DFT results

1. wurtzite cadmium monosulfide (P63mc): revPBE+D3 (remark: doubtful: it includes the strain energy of another functional's geometry) formation energy -0.8 eV atom⁻¹; vs measured: formation enthalpy -161.9 kJ/mol, or -0.839 eV/atom (hexagonal)
2. Al2 C1 Mo3 (P4132), V(Al)^0, vs. pure elements, 24 atoms/cell: PET-MAD-S 1.6 (machine-learned potential) defect formation energy 1.3 eV
3. ZrMoS4 (P-6m2), Br substituting for S (next to 3 Zr), 1 in 16: PET-OMat-S (machine-learned potential) (remark: doubtful: it includes the strain energy of another functional's geometry) ΔE_sub -0.5 eV
4. RuIr3O8 (Cmmm), Sb substituting for Ir (site 2 of 2), 1 in 6: DFT (PBE) a 6.442 Å, lattice constant b 6.472 Å, c 6.369 Å, avg. dopant–NN distance (6 neighbors) 2.032 Å, per-atom volume change ΔV/V_0 1.699 %